With revPBE, we obtain for RhCuAl4 [I422] (+3.6% uniaxial strain along [001]) (remark: doubtful) a density of states within about 0.2 eV of the Fermi energy of 0.376 states/eV per atom. With GGA-PBE, we obtain for cubic ZrRh [Pm-3m] a K0 of 165 GPa. Calculations on InGaPAs [P3m1] (-2.4% biaxial strain in the (0001) plane) with GGA-PBEsol yield a strain along the (0001) plane normal of 1.167 %. With GGA-PBEsol, we obtain for LaYCo4Au4As4 [Pm] (+1% uniaxial strain along [100]) a longest La–neighbour distance in the first coordination sphere of 3.524 angstrom and an average strain perpendicular to the loading direction of -0.334 %. With PET-OMat-S (machine-learned potential), we obtain for CsCl-type YRh a K0 of 107 GPa. With GGA-PBEsol, we obtain for orthorhombic FeNi2Sn3 [Cmmm] a formation energy from the elements of -0.2 eV per atom. Calculations on LaLuO3 [P3m1] with GW (G0W0@PBE) (remark: doubtful) yield a theoretical bandgap of 4.7 eV. In experiments on LaLuO3 (perovskite, Pnma), the optical gap is 5.6 eV. Calculations on rutile NiF2 with GGA-PBE yield a θD from the mean sound velocity of 437.3 K. Experimentally, it has a Debye temperature of 461.9 K (rutile, 300 K, from elastic constants, from Hill average sound velocities at room temperature, ultrasonic pulse). Calculations on cubic CeYAl4 [F-43m] with rev-vdW-DF2 yield an average volume per atom of 21 Å³/atom. With GGA-PBEsol, we obtain for tetragonal Cs2AgSbI6 [P4/mmm] (+3.6% (100) biaxial strain) an average of the two in-plane principal stresses (tension taken as positive) of 1.082 GPa. With GGA-PBE, we obtain for monoclinic Cd6S3Se2Te [Cm] a hole effective mass (harmonic mean over directions) of 0.248 m0. With GGA-PBEsol, we obtain for rhombohedral KYF4 [R-3m] (-3.6% uniaxial deformation along [11-20], cell otherwise fixed) a theoretical lowest direct band-gap energy E_dir of 7.321 eV. With PET-OMAD-S (machine-learned potential), we obtain for trigonal SiGe [P-3m1] a GH of 46.63 GPa, a Hill Young's modulus EH of 116.2 GPa, an elastic tensor component C11 of 143.0 GPa, an elastic tensor component C12 of 49.49 GPa, an elastic tensor component C13 of 33.66 GPa and an elastic tensor component C33 of 165.5 GPa. Calculations on orthorhombic TiTaNbN3 [Imm2] (+3.6% (010) biaxial strain) with GGA-PBEsol yield a theoretical bandgap of 0.0 eV. With GGA-PBE, we obtain for 4H-SiC [P63mc] (started as P63mc (form 2)) (remark: doubtful: it includes the strain energy of another functional's geometry) an E − E(Imm2) of -677.3 meV per atom. With GGA-PBE, we obtain for tetragonal Ti2Ga2SnGe [P4mm] a density of states within about 0.2 eV of the Fermi energy of 0.642 states/eV per atom. Calculations on tetragonal YSc2In3N6 [P4mm] (40% unlike-species pairs, P4mm ordering) with GGA-PBEsol yield an average volume per atom of 12 Å³/atom. Calculations on trigonal Ga2AlN3 [P3m1] (17% unlike-species pairs, P3m1 ordering) with r²SCANh (remark: doubtful: it includes the strain energy of another functional's geometry) yield an energy relative to the P3m1 ordering with 33% unlike pairs of -0.501 meV per atom. Calculations on monoclinic InSb3STe2Se3 [Cm] with HSE03 yield a theoretical lowest direct band-gap energy E_dir of 0.792 eV. With GGA-PBE, we obtain for rhombohedral BaTi2HfO6 [R32] (under 3 GPa pressure) a density of states within about 0.2 eV of the Fermi energy of 0.391 states/eV per atom, a spin polarization P close to the Fermi level of 41.96 % and a maximum local spin moment of 0.579 Bohr magnetons. With GGA-PBEsol, we obtain for cubic NbRu2Ti [Fm-3m] a lowest optical phonon frequency at Γ (imaginary shown as negative) of 178.5 cm⁻¹. With GGA-PBE, we obtain for ScNaF4 [R-3m] (+1.6% uniaxial strain along [0001]) an average strain perpendicular to the loading direction of -0.288 %. Calculations on a 2D form of HfSiTe (both in-plane lattice constants changed by +0.5%) with MS2 yield an electron work function of 4.8 eV. With rev-vdW-DF2, we obtain for GeSc2Se2Te2 [Imm2] a theoretical lowest direct band-gap energy E_dir of 0.365 eV. With PET-OMAD-S (machine-learned potential), we obtain for tetragonal Sr2ScNbO6 [P4/mmm] a GH of 85.15 GPa, a Hill Young's modulus EH of 215.5 GPa, an elastic tensor component C11 of 328.5 GPa, an elastic tensor component C12 of 75.09 GPa, an elastic tensor component C13 of 69.55 GPa and an elastic tensor component C33 of 293.4 GPa. With MACE-MPA-0 (machine-learned potential), we obtain for tetragonal Mn2FeNi [P4/mmm] (uniaxial strain ∥ [110]: -1.5%) an average volume per atom of 12 Å³/atom. Calculations on tetragonal Mn2SSe [P4mm] (+0.5% (001) biaxial strain) with rVV10 yield a maximum local spin moment of 3.394 Bohr magnetons, a strain energy Es of 0.222 meV per atom and an average of the two in-plane principal stresses (tension taken as positive) of 0.336 GPa. With GGA-PBEsol, we obtain for monoclinic SnGe3Te4 [C2/m] (uniaxial strain ∥ [001]: -0.8%) a longest Ge–neighbour distance in the first coordination sphere of 2.988 angstrom and an average strain perpendicular to the loading direction of 0.217 %. With DFT-LDA, we obtain for purple plague (AuAl2) (uniaxial strain ∥ [111]: +1%) a lowest optical phonon frequency at Γ (imaginary shown as negative) of 230.5 cm⁻¹. With PET-OMat-S (machine-learned potential), we obtain for orthorhombic PbSnTe2 [Pmma] (+0.5% (001) biaxial strain) an average volume per atom of 35 Å³/atom. Calculations on rhombohedral Al2CS [R3m] (uniaxial strain ∥ [11-20]: -1%) with PET-OMAD-S (machine-learned potential) (remark: without LO-TO splitting) yield a highest optical phonon frequency at Γ of 727 cm⁻¹. With PW91, we obtain for rhombohedral Sc2InGaO6 [R3] (62% unlike-species pairs, R3 ordering) (remark: doubtful: it includes the strain energy of another functional's geometry) a formation energy from the elements of -2.6 eV per atom.